Calculated properties

Formula  System  Functional  Remark  Oxygen-17 quadrupolar coupling C_Q [MHz]
amorphous InGaZnO4 (cooled at 3 K/ps)  O atom (bonded to 3 In and 1 Zn; 2.85 Å from the defect) at interstitial H (charge -1; as H on metal; nearest metals Zn at 1.6 Å, Zn at 1.8 Å, Ga at 2.8 Å, Ga at 3.0 Å and In at 3.1 Å)  LAK on r²SCAN geometries  such values missed their lab check; a learned potential made the glass; usually not the lowest form at this charge  1.69